DFT results

Ge, Y_Ge defect, experimental lattice constants, q = +1 by DFT-r2SCAN (remark: such values missed their lab check; one k-point can split like atoms by about 0.3 eV) -> initial-state Ge 2p core-level binding-energy shift relative to the perfect crystal (single atom 2.5 Å from the defect center, lower value of the 2 inequivalent sites at that distance) -0.41 eV, germanium 2p initial-state chemical shift in binding energy, referenced to the perfect lattice and averaged over the 2 atoms in the higher-valued of 2 distinct sets lying 2.5 Å from the centre of the defect -0.34 eV, initial-state Ge 2p core-level shift ΔEB with respect to the perfect crystal for the atom at 2.8 Å from the defect centre 0.38 eV, mean initial-state Ge 2p binding energy shift of 3 atoms at 3.4 Å from the defect centre, relative to the pristine crystal 0.37 eV, mean initial-state Ge 2p binding energy shift of 3 atoms at 4.0 Å from the defect centre, relative to the pristine crystal 0.35 eV, mean initial-state Ge 2p binding energy shift of 2 atoms at 4.2 Å from the defect centre, relative to the pristine crystal -0.01 eV